r²SCAN gives the Ba-Cu-Au compound Ba4CuAu3 in Pmm2 an elastic stiffness constant C44 of 16.1 GPa, an elastic stiffness constant C55 of 13.7 GPa and an elastic stiffness constant C66 of 14.7 GPa.
r²SCAN gives the strontium platinum nitride SrPtN in P4/mmm an elastic stiffness constant C11 of 122 GPa, an elastic stiffness constant C12 of 50.8 GPa, an elastic stiffness constant C13 of 42.2 GPa, an elastic stiffness constant C33 of 546 GPa, an elastic stiffness constant C44 of 24.3 GPa and an elastic stiffness constant C66 of 52.5 GPa.
r²SCAN predicts that Ca2InSbN in P4/mmm has an elastic stiffness constant C11 of 111 GPa, an elastic stiffness constant C12 of 30.6 GPa, an elastic stiffness constant C13 of 37.0 GPa, an elastic stiffness constant C33 of 130 GPa, an elastic stiffness constant C44 of 43.7 GPa and an elastic stiffness constant C66 of 43.7 GPa.
r²SCAN predicts that Dy(HCO2)3 in R3m has an elastic stiffness constant C11 of 157 GPa, an elastic stiffness constant C12 of 83.3 GPa, an elastic stiffness constant C13 of 57.4 GPa, an elastic stiffness constant C33 of 146 GPa, an elastic stiffness constant C44 of 38.5 GPa and an elastic stiffness constant C14 of -8.3 GPa.
r²SCAN+rVV10 predicts that HgSn3SbAs in P2_1/m has an elastic stiffness constant C11 of 77.3 GPa, an elastic stiffness constant C12 of 54.5 GPa, an elastic stiffness constant C13 of 26.1 GPa, an elastic stiffness constant C22 of 79.6 GPa, an elastic stiffness constant C23 of 21.8 GPa and an elastic stiffness constant C33 of 125 GPa.
r²SCAN+U gives Tutton's salt Cs2Mn(SO4)2·6H2O an elastic stiffness constant C11 of 38.6 GPa, an elastic stiffness constant C12 of 19.2 GPa, an elastic stiffness constant C13 of 22.3 GPa, an elastic stiffness constant C22 of 41.7 GPa, an elastic stiffness constant C23 of 14.5 GPa and an elastic stiffness constant C33 of 39.0 GPa.
r²SCAN gives Ta2Ni3S8 in Pbam an elastic stiffness constant C11 of 44.7 GPa, an elastic stiffness constant C12 of 14.6 GPa, an elastic stiffness constant C13 of 11.8 GPa, an elastic stiffness constant C22 of 68.8 GPa, an elastic stiffness constant C23 of 15.5 GPa and an elastic stiffness constant C33 of 188 GPa.
r²SCAN predicts that rhombohedral K2Sn2O3 has an elastic stiffness constant C11 of 92.4 GPa, an elastic stiffness constant C12 of 24.7 GPa, an elastic stiffness constant C13 of 5.9 GPa, an elastic stiffness constant C33 of 54.0 GPa, an elastic stiffness constant C44 of 15.3 GPa and an elastic stiffness constant C14 of -0.1 GPa.
r²SCAN predicts that Sr2PtSi2 in C2/m has an elastic stiffness constant C46 of 12.6 GPa.
r²SCAN+U gives CuMn5(PO4)4 in P21 an elastic stiffness constant C46 of 2.6 GPa.
r²SCAN+rVV10 gives C5H4N2O5Sr in P2_1/c an elastic stiffness constant C44 of 19.6 GPa, an elastic stiffness constant C55 of 11.7 GPa, an elastic stiffness constant C66 of 40.5 GPa, an elastic stiffness constant C15 of 14.5 GPa, an elastic stiffness constant C25 of 0.3 GPa and an elastic stiffness constant C35 of 1.9 GPa.
r²SCAN+rVV10 gives the calcium lanthanum zirconium arsenide CaLa2ZrAs4 in P2/m an elastic stiffness constant C44 of 60.6 GPa, an elastic stiffness constant C55 of 60.7 GPa, an elastic stiffness constant C66 of 48.6 GPa, an elastic stiffness constant C15 of -21.2 GPa, an elastic stiffness constant C25 of 20.5 GPa and an elastic stiffness constant C35 of -2.2 GPa.
r²SCAN gives TaVGa in Imma an elastic stiffness constant C11 of 273 GPa, an elastic stiffness constant C12 of 103 GPa, an elastic stiffness constant C13 of 125 GPa, an elastic stiffness constant C22 of 307 GPa, an elastic stiffness constant C23 of 132 GPa and an elastic stiffness constant C33 of 312 GPa.
r²SCAN predicts that the Ca-Pd-In-Sn compound CaPd4InSn2 in R-3m has an elastic stiffness constant C11 of 163 GPa, an elastic stiffness constant C12 of 89.3 GPa, an elastic stiffness constant C13 of 73.8 GPa, an elastic stiffness constant C33 of 78.5 GPa, an elastic stiffness constant C44 of 24.9 GPa and an elastic stiffness constant C14 of -7.2 GPa.
r²SCAN predicts that the Sr-Pt-Au compound Sr2Pt3Au4 in Fmmm (remark: elastically unstable) has an elastic stiffness constant C11 of 171 GPa, an elastic stiffness constant C12 of 80.0 GPa, an elastic stiffness constant C13 of 60.2 GPa, an elastic stiffness constant C22 of 175 GPa, an elastic stiffness constant C23 of 77.1 GPa and an elastic stiffness constant C33 of 193 GPa.
r²SCAN gives the calcium indium germanide Ca3In2Ge4 in C2/m an elastic stiffness constant C44 of 15.9 GPa, an elastic stiffness constant C55 of 29.9 GPa, an elastic stiffness constant C66 of 32.3 GPa, an elastic stiffness constant C15 of -2.5 GPa, an elastic stiffness constant C25 of -7.4 GPa and an elastic stiffness constant C35 of -1.1 GPa.
r²SCAN predicts that W3Mo in P2/m has an elastic stiffness constant C11 of 497 GPa, an elastic stiffness constant C12 of 217 GPa, an elastic stiffness constant C13 of 215 GPa, an elastic stiffness constant C22 of 506 GPa, an elastic stiffness constant C23 of 205 GPa and an elastic stiffness constant C33 of 506 GPa.
r²SCAN gives Zr5Ge2Te in I4/mcm an elastic stiffness constant C11 of 250 GPa, an elastic stiffness constant C12 of 69.2 GPa, an elastic stiffness constant C13 of 77.2 GPa, an elastic stiffness constant C33 of 208 GPa, an elastic stiffness constant C44 of 80.1 GPa and an elastic stiffness constant C66 of 79.4 GPa.
r²SCAN predicts that the scandium chromium boride ScCrB4 in Pbam has an elastic stiffness constant C44 of 208 GPa, an elastic stiffness constant C55 of 202 GPa and an elastic stiffness constant C66 of 257 GPa.
r²SCAN predicts that cubic antiperovskite Mn3AgN has an elastic stiffness constant C11 of 252 GPa, an elastic stiffness constant C12 of 73.6 GPa and an elastic stiffness constant C44 of 88.8 GPa.
r²SCAN predicts that the Ca-Cu-Zn compound Ca5CuZn4 in P4/mmm has an elastic stiffness constant C11 of 58.3 GPa, an elastic stiffness constant C12 of 27.7 GPa, an elastic stiffness constant C13 of 26.7 GPa, an elastic stiffness constant C33 of 57.6 GPa, an elastic stiffness constant C44 of 27.0 GPa and an elastic stiffness constant C66 of 29.8 GPa.
r²SCAN+U gives cubic double perovskite Sr2CrReO6 an elastic stiffness constant C11 of 332 GPa, an elastic stiffness constant C12 of 115 GPa and an elastic stiffness constant C44 of 93.2 GPa.
r²SCAN+rVV10 gives C9H10NO12Tb in P-1 an elastic stiffness constant C45 of 3.4 GPa, an elastic stiffness constant C46 of 1.0 GPa and an elastic stiffness constant C56 of 6.9 GPa.
r²SCAN gives the V-Cr-Co-Pt compound VCrCoPt in Pmmm an elastic stiffness constant C44 of 130 GPa, an elastic stiffness constant C55 of 138 GPa and an elastic stiffness constant C66 of 93.5 GPa.
r²SCAN+U gives NiAu2GeO4 in P2/m an elastic stiffness constant C11 of 263 GPa, an elastic stiffness constant C12 of 94.1 GPa, an elastic stiffness constant C13 of 115 GPa, an elastic stiffness constant C22 of 260 GPa, an elastic stiffness constant C23 of 114 GPa and an elastic stiffness constant C33 of 458 GPa.
r²SCAN gives Sc4BiSbSe2 in P2/m an elastic stiffness constant C11 of 128 GPa, an elastic stiffness constant C12 of 37.3 GPa, an elastic stiffness constant C13 of 54.6 GPa, an elastic stiffness constant C22 of 129 GPa, an elastic stiffness constant C23 of 55.0 GPa and an elastic stiffness constant C33 of 123 GPa.
r²SCAN predicts that the Sr-Pt-In compound SrPt2In2 in C2/m has an elastic stiffness constant C11 of 101 GPa, an elastic stiffness constant C12 of 52.7 GPa, an elastic stiffness constant C13 of 54.0 GPa, an elastic stiffness constant C22 of 113 GPa, an elastic stiffness constant C23 of 72.2 GPa and an elastic stiffness constant C33 of 121 GPa.
r²SCAN+rVV10 gives C7H3OClF2 in P-1 an elastic stiffness constant C24 of 2.2 GPa, an elastic stiffness constant C25 of 0.2 GPa, an elastic stiffness constant C26 of 0.3 GPa, an elastic stiffness constant C34 of -7.3 GPa, an elastic stiffness constant C35 of -1.7 GPa and an elastic stiffness constant C36 of 0.4 GPa.
r²SCAN predicts that BaPtF in R-3m has an elastic stiffness constant C11 of 141 GPa, an elastic stiffness constant C12 of 82.5 GPa, an elastic stiffness constant C13 of 35.8 GPa, an elastic stiffness constant C33 of 114 GPa, an elastic stiffness constant C44 of 21.7 GPa and an elastic stiffness constant C14 of 3.0 GPa.
r²SCAN+rVV10 predicts that Sr2Ca2As2O in I4/mmm has an elastic stiffness constant C11 of 129 GPa, an elastic stiffness constant C12 of 30.2 GPa, an elastic stiffness constant C13 of 25.5 GPa, an elastic stiffness constant C33 of 113 GPa, an elastic stiffness constant C44 of 36.9 GPa and an elastic stiffness constant C66 of 52.2 GPa.
r²SCAN gives the Ca-Zn-Ga compound Ca3Zn2Ga in P-3m1 an elastic stiffness constant C11 of 82.0 GPa, an elastic stiffness constant C12 of 22.2 GPa, an elastic stiffness constant C13 of 13.6 GPa, an elastic stiffness constant C33 of 88.5 GPa, an elastic stiffness constant C44 of 23.8 GPa and an elastic stiffness constant C14 of -11.6 GPa.
r²SCAN predicts that the potassium ruthenium oxide KRuO4 in I4_1/a has an elastic stiffness constant C16 of -5.3 GPa.